First-principles data

| Crystal | Symmetry | System | Method | Remark | Highest optical phonon frequency at Γ [cm⁻¹] |
|---|---|---|---|---|---|
| Hf2S3Se | Pm | -2.25% biaxial strain in the (100) plane | r²SCAN+D3(BJ) | without LO-TO splitting | 337 |